tetragonal MgHg2Cd2Te5 (I-4m2) / r²SCAN+rVV10 / energy above the lowest-energy combination of other phases: 8 meV atom⁻¹
MgHfF6 (Fm-3m) / DFT-r2SCAN / bulk modulus: 83 GPa
monoclinic MoMnAs2 (P21/m) / DFT-r2SCAN / modulus of rigidity (G): 68 GPa / Young's modulus E: 168 GPa
tetragonal Ba4Sc3O10 (I4/mmm) / DFT-r2SCAN / modulus of rigidity (G): 47.2 GPa / Young's modulus E: 124 GPa